Calculated properties

| compound | space group | functional | energy of mixing from In2PSb and Ga2PSb in the P-4m2 structure [meV/atom] |
|---|---|---|---|
| InGaPSb | Pmm2, No. 25 | PBE+D3(BJ) | 17.38 |